Calculations on alpha-BaHf(PO4)2 with r2SCAN yield a high-frequency dielectric constant of 2.83, a frequency of the lowest-lying optic mode at the zone centre of 46 1/cm and a highest zone-centre vibrational frequency including the LO shift of 1197 1/cm. Calculations on AlNb(CN2)4 [P2/c, No. 13] with r2SCAN yield a high-frequency dielectric constant of 4.62.